DFT-HSE06 gives a neutral Zr vacancy (site 2 of 2) in Zr3Ta5C8 (C2/m) (48-atom cell) a density of states within about 0.4 eV of the Fermi level of 0.212 states/eV per atom.
SCAN predicts that Sc4As3Se (Pm-3m) has a density of states within about 0.4 eV of the Fermi level of 0.250 states/eV per atom.
DFT-HSE06 gives monoclinic MgYRh2SnSi (C2/m) a density of states within about 0.4 eV of the Fermi level of 0.359 states/eV per atom.
BLYP gives a nitrogen atom occupying an oxygen lattice site (N_O) (site 1 of 2) in cubic Ba2Ir3O9 (I23) (1 in 18) a density of states within about 0.4 eV of the Fermi level of 0.560 states/eV per atom.
DFT-HSE06 gives an iron atom occupying an aluminum lattice site (Fe_Al) in γ-TiAl (P4/mmm) (6.25% Fe) (remark: doubtful: the cells may be in different spin or electronic states, so their differences needn't come from the stated change) a density of states within about 0.4 eV of the Fermi level of 0.571 states/eV per atom.
r²SCAN+rVV10 predicts that rhombohedral In3Se4 (R-3m) has a density of states within about 0.4 eV of the Fermi level of 0.170 states/eV per atom.
Measurements on MnAl (τ, P4/mmm) find an ordered moment of 1.94 μB (for Mn). DFT-HSE06 predicts that cubic MnAl (Pm-3m) has a density of states within about 0.4 eV of the Fermi level of 0.324 states/eV per atom, a spin polarisation near the Fermi level of -53.37 % and a largest spin moment on one atom of 3.834 μB.
DFT-PBEsol gives a neutral Mo-on-Ta antisite in TaNbMo4P6 (P-6m2) (48-atom cell) a density of states within about 0.4 eV of the Fermi level of 0.421 states/eV per atom.
DFT-r2SCAN predicts that B2 RuAl (remark: doubtful) has a density of states within about 0.4 eV of the Fermi level of 0.677 states/eV per atom.
DFT-r2SCAN gives trigonal Au4In3Sb3 (P3m1) a density of states within about 0.4 eV of the Fermi level of 0.376 states/eV per atom.
DFT (LDA) gives a neutral gallium-on-iridium antisite defect (Ga_Ir) (4-fold site) in tetragonal Ca2Ir3ZnGa4 (P-4m2) (30-atom cell) a density of states within about 0.4 eV of the Fermi level of 0.433 states/eV per atom.
DFT-r2SCAN gives In substituting for Al (site 1 of 3) in Pd4NiAl5 (P4/mmm) (1 in 20) a density of states within about 0.4 eV of the Fermi level of 0.331 states/eV per atom.